Computed values

formula & symmetry & system & functional & result \\
\hline
potassium aurate (100) & Cmcm & 8.7 Å thick layer & HSE06 & computed minimum direct band gap 3.303 eV \\
TiTaPtAl3 & Amm2 & - & PET-OMAD-S (machine-learned potential) & formation energy per atom -0.54 eV per atom \\